HSE06@PBE gives a (010) slab of HfMoO5 in Cm (3.8 Å slab) an ionization energy of 7.9 eV.
RPBE predicts that a (11-20) slab of CaPbTe2 in R-3m (6.8 Å slab) has an ionization energy of 4.0 eV.
HSE gives a 2D slab of ScAgP2S6 in P-31c (number of layers: 2) an ionization energy of 6.8 eV.
RPBE gives a (11-20) slab of InGaN2 in P3m1 (10.1 Å slab) an ionization energy of 5.1 eV.
PBE+D3(BJ) predicts that a sheet of InTe in P-6m2 (3 layers) has an ionization energy of 4.8 eV.
r2SCAN+D3(BJ) gives a sheet of B4N3P in R-3m (5 layers) (remark: doubtful) an ionization energy of 6.0 eV.
PBEsol+D3(BJ)+U gives a 2D slab of H2ZnO2 in P-3m1 (1-layer) an ionization energy of 4.1 eV.
LDA gives the (11-20) surface of TlBiSeTe in R3m (4.4 Å film) an ionization energy of 5.0 eV.
HSE06@PBE gives a (10-10) slab of wurtzite gallium(III) nitride (8.4 Å slab) an ionization energy of 6.5 eV. As measured, GaN (P63mc) has an ionisation energy of 7.5 eV (p-type; sum of electron affinity and band gap).
LDA gives a 2D slab of W2SSe3 in C2/m (1-layer) (remark: doubtful) an ionization energy of 5.7 eV.
PBE+D3(BJ) gives a (100) slab of SrBiO2Cl in Cmcm (5.7 Å slab) an ionization energy of 6.0 eV.
GGA-PBEsol gives the (110) surface of zinc-blende ZnSe in F-43m (12.2 Å film) an ionization energy of 5.7 eV. Measurements on the (110) surface of ZnSe (F-43m) find an ionisation energy of 6.82 eV ((110) face, photothreshold).
LDA gives a 2D slab of InSbSTe2 in R3m (1-layer) (remark: doubtful) an ionization energy of 5.7 eV.
LDA gives a (100) slab of GeTiO4 in Cmmm (6.5 Å slab) an ionization energy of 8.1 eV.
HSE06@PBE gives a (010) slab of Ge2SeTe in Cm (10.1 Å slab) an ionization energy of 5.1 eV.
revPBE+D3 predicts that a (100) slab of Cd2Hg2ZnS5 in Imm2 (6.1 Å slab) has an ionization energy of 5.5 eV.
GGA-PBE gives a (11-20) slab of BaCaGa4P4 in P-3m1 (7.9 Å slab) an ionization energy of 3.3 eV.
LDA predicts that a 2D slab of Ga2Te2ClI in P2/m (number of layers: 4) has an ionization energy of 5.8 eV.
GGA-PBE gives the (11-20) surface of InAlN2 in R3m (6.7 Å film) an ionization energy of 5.3 eV.
PBEsol+D3 gives a (101) slab of BaSrCl4 in P4/mmm (12.3 Å slab) an ionization energy of 7.0 eV.
r²SCAN predicts that a 2D slab of cadmium(II) chloride has an ionization energy of 8.4 eV.
HSEsol predicts that a sheet of WMoTe4 in Cm (3 layers) (remark: doubtful) has an ionization energy of 5.1 eV.
LDA gives a 2D slab of antimony tritelluride in R-3m (number of layers: 3) an ionization energy of 4.6 eV.
GGA-PBE predicts that a (001) slab of B1 aluminum nitride (16.2 Å slab) has an ionization energy of 4.7 eV. Experiment gives AlN (P63mc) an ionisation energy of 9.5 eV (air-exposed epitaxial film, unchanged after sputter and anneal, synchrotron ARUPS).